Crystal & Symmetry & Case & Theory & Mean density of states in a window of roughly ±0.4 eV centred on E_F [states/eV per atom] \\
\hline
Mg2Pd5Au5 & C2/m & neutral Au vacancy (next to 2 Au, 4 Mg and 6 Pd), 36-atom cell & TASK & 0.330 \\
L10 AuCu & - & - & optB88-vdW & 0.292 \\
Ti5Ge & #12 & point defect Ta_Ti (site 1 of 3), 1 in 30 & DFT-HSE06 & 0.681 \\
Sc2IrCo3 & #166 & - & LDA (VWN) & 1.254 \\
Sr2Pd5P2 & P4/mmm & neutral P vacancy, 36-atom cell & BEEF-vdW & 0.373 \\
Sc4BBrCl4 & #12 & point defect v_Sc (q = 0) (next to 1 B and 5 Cl), 30-atom cell & r2SCAN+SOC & 0.294 \\
Ru2O5 & #15 & - & DFT-PBEsol & 0.623 \\
HfPtNiZn & #119 & point defect Sc_Hf, 1 in 8 & optPBE-vdW & 0.459 \\